Task: estimate the BEEF-vdW on rescaled rev-vdW-DF2 geometries result for inward transport of atomic nitrogen at the ZrSi2 (021) facet terminated by silicon (axes c < a < b, the most weakly bound atom of an adsorbed layer of 9.8 N atoms/nm² (6 per cell), with the others left on the surface, from its most stable site up to 2.58 Å deep to that 2.58 to 5.16 Å deep) (remark: not checked against measurements; the layer reconstructs the surface, and other reconstructions may be lower; metastable, as a structure with one of the layer's atoms under the surface lies lower).
Answer: overall barrier height excluding zero-point energy 2.37 eV

Task: estimate the RPBE//r²SCAN+rVV10 result for the reaction Cl(g) + H* → HCl(g) (abstraction by a radical) at a surface Si atom on 4H-SiC(0001):H surface (0.98 nm² cell) (remark: r2SCAN+rVV10 missed its lab check on barriers; no saddle was found).
Answer: overall energy barrier including desorption (largest rise from any state to a subsequent one) 0.01 eV

Q: What does HSE06-D3(BJ)//r²SCAN+rVV10 give for the ligand transfer F* + BCl3 → Cl* + BFCl2, which hands Cl to a top Cd atom (originally bonded to 7 F) on CdF2 (111) surface (1.50 nm² cell) (remark: r2SCAN+rVV10 missed its lab check on barriers; a barrierless path may exist; a more strongly bound state lies off this path; the saddle may be that of another motion)?
A: The overall barrier including desorption (largest rise from any state to a later one) is 0.28 eV.

Task: estimate the HSE06-D3(BJ)//r²SCAN+rVV10 result for the reaction O-H* + Ti(OiPr)4 → O-Ti(OiPr)3* + iPrOH (first ligand exchange) on m-HfO2(-111) carrying 2.3 terminal OH/nm², 2.3 bridging OH/nm² and 2.3 H2O/nm² (1.31 nm² cell) (remark: r2SCAN+rVV10 missed its lab check on barriers; a higher saddle may lie on the way; includes a rearrangement after desorption).
Answer: overall energy barrier including desorption (largest rise from any state to a later one) 0.72 eV